Compound  Space group  Theory  Theoretical onset above band gap [eV]  Onset of direct absorption at 10 per μm [eV]  Direct absorption at 589 nm [per μm]  Efficiency of an ideal solar cell 0.5 μm thick by direct absorption [%]
CsAgAlF6  Pnma, orthorhombic  r2SCAN shifted to the HSE06 gap  0.09  3.12  0.00  4.6